Simulation summary

Q: What does DD-RSH-CAM give for K on In's site in InAlP2 (space group P-4m2) (remark: this charge state isn't settled)?
A: The distance between K and its nearest neighbor P in the +2 charge state is 2.93 Å and the magnitude of the K displacement from its lattice site for defect charge +2 is 0.86 Å.

Task: estimate the DD-RSH-CAM result for an interstitial potassium atom in ordered In₀.₂₅Al₀.₇₅P (space group P4̄3m) (chemically ordered alloy) (remark: this charge state isn't settled).
Answer: distance between K and its nearest neighbor P in the -1 charge state 2.76 Å